First-principles data

HSE gives zinc-blende SiGe ((110) in-plane biaxial strain of -1.2%) a calculated energy band gap of 1.03 eV. When Si0.5Ge0.5 (alloy, amorphous) is measured, the optical gap is 1.43 eV (film, hydrogenated a-Si,Ge:H, about 50 at.% Ge, magnetron sputtered, Tauc plot). PBE0@PBE predicts that a sheet of lead selenite (PbSeO3) has an EA of 1.52 eV. GFN1-xTB (tight binding) gives wurtzite GeC (space group P63mc) a mean atomic volume of 12.4 Å³ per atom. PET-OMAD-S (machine-learned potential) gives LiAu2Sb2 (space group I4/mmm) (remark: without LO-TO splitting) a highest-frequency Γ mode without LO–TO splitting of 181 cm⁻¹. AM05 gives Ta3VSe10 (space group Amm2) a mean atomic volume of 31.8 Å³ per atom. GGA-PBE predicts that BST50 (BaSrTi2O6) (space group Amm2) (remark: doubtful) has a hole effective mass (harmonic mean over directions) of 1.345 m_0. PET-OMAD-S (machine-learned potential) predicts that ZrGa2-type TiAl2 ((001) in-plane biaxial strain of -3.6%) has a total energy per atom referenced to zero strain of 26.81 meV/atom and a half-trace of the in-plane stress tensor (compression negative) of -8.350 GPa. PBE+D3(BJ) predicts that TaSbCl (space group P3m1) (at 6 GPa) has a calculated energy band gap of 0.00 eV. GW (G0W0@PBEsol) gives anatase titanium dioxide ((001) in-plane biaxial strain of +2.4%) a calculated energy band gap of 3.37 eV. Measurements on unstrained TiO2 (anatase, I41/amd) find a band gap of 3.2 eV. GGA-PBE predicts that a sheet of V2MoReS8 (uniaxial strain of +4.5% in the sheet plane, transverse to the shortest primitive vector, no Poisson relaxation) has a D(E) averaged from about 0.2 eV below to about 0.2 eV above E_F of 0.313 states/eV per atom, a total energy per atom referenced to zero strain of 18.72 meV/atom and an in-plane uniaxial stress (+ tensile, − compressive) of 4.688 N/m. HSE predicts that HfSi5C6 (space group Pm) has a calculated lowest direct bandgap of 2.313 eV. LDA gives Mo4SeTe7 (space group P3m1) (+0.5% strain applied along the [1-100] axis) a mean atomic volume of 24.2 Å³ per atom. LDA predicts that δ-molybdenum mononitride (space group P6_3mc) ((0001) in-plane biaxial strain of -1%) has a D(E) averaged from about 0.4 eV below to about 0.4 eV above E_F of 0.418 states/eV per atom. PET-OMat-S+D3(BJ) (machine-learned potential) gives CuPt-ordered GaAlAs2 (space group R3m) (+1.5% uniaxial strain along [0001]) a mean atomic volume of 23.1 Å³ per atom. GGA-PBE predicts that Ti (space group P6/mmm) (remark: without LO-TO splitting) has a highest-frequency Γ mode without LO–TO splitting of 218 cm⁻¹. RPBE predicts that Ta3VC4 (space group C2/m) (R-3m ordering) has a D(E) averaged from about 0.4 eV below to about 0.4 eV above E_F of 0.384 states/eV per atom. revPBE predicts that NaAuCl2 (space group P4/mmm) has a mean atomic volume of 23.7 Å³ per atom. LDA gives In2SbAs (space group P-4m2) ((001) in-plane biaxial strain of +3%) a half-trace of the in-plane stress tensor (compression negative) of 1.831 GPa. HSE gives Cu2Al2SbPCl2 (space group C2) (-0.8% biaxial strain in the (100) plane) a calculated lowest direct bandgap of 2.281 eV. LAK gives CrTiWN3 (space group P-3m1) a D(E) averaged from about 0.4 eV below to about 0.4 eV above E_F of 0.405 states/eV per atom, a spin polarisation near the Fermi level of -2.41 % and a max. atomic spin moment m_s of 2.517 Bohr magnetons. GGA-PBEsol predicts that TiCoGe (space group P-62m) has a magnetic moment per atom of 0.05 μ_B/atom. SevenNet-l3i5 (machine-learned potential) gives Si8C5Ge3 (space group Pm) a shear modulus (VRH average) of 51.58 GPa, a Hill-averaged Young's modulus of 136.1 GPa, a Poisson's ratio (Voigt–Reuss–Hill average) of 0.319, a polycrystalline P-wave velocity of 7.203 km s⁻¹, a transverse acoustic velocity v_T in polycrystalline form of 3.713 km s⁻¹ and a Debye temperature Θ_D from the average sound velocity of 514.3 K. GGA-PBE predicts that Al3As2Sb (space group P3m1) (remark: doubtful: it includes the strain energy of another functional's geometry) has a formation energy of -0.35 eV atom⁻¹. GGA-PBE gives yttrium tantalate (YTaO4) (space group P-4m2) a theoretical density of 7.940 g cm⁻³, a mean distance to the closest neighbouring atom of 2.100 Å, a lattice parameter a of 3.584 Å, a c-axis lattice parameter of 5.434 Å and a mean Y-site bond distance (CN = 4) of 2.179 Å. In experiments on YTaO4 (phase not stated), the density is 7.5 g/cm³ (Nb-activated phosphor).